Compound, Space group, Case, Theory, Remark, Result
B33 HfPt, Cmcm, "neutral Hf vacancy, 24-atom cell", HSE06, -, density of states within about 0.4 eV of the Fermi level 0.453 states/eV per atom
Ca8Mg3Zn3, Amm2, -, GAM, doubtful: it includes the strain energy of another functional's geometry, formation energy -0.01 eV/atom
Mg4Zn4S5Te3, P3m1, "Bi_Te center (site 3 of 3), 1 out of 9", LDA, doubtful, net spin moment of the cell 0.077 μB; largest spin moment on one atom 0.017 μB
TaTi7N4, C2/m, far pair, PET-OMat-S (machine-learned potential), -, interaction energy of the pair (negative for attraction) 0.051 eV
ZrTiMo2C4, C2/m, -, LDA, -, volume 10.5 Å³/atom
RuInO4 (001), P2/c, slab thickness = 7.8 Å, r2SCAN, not the ground state, largest spin moment on one atom 1.632 μB
Ta2W5, R-3m, -, MACE-MPA-0 (machine-learned potential), without LO-TO splitting, highest zone-center phonon 188 cm-1
CsClF6, R-3m, "(11-20) surface, 5.7 Å film", r2SCAN, -, mean distance to the nearest neighbour 1.946 Å; distance between the film's outermost nuclei 5.631 Å; shortest distance between two atoms 1.739 Å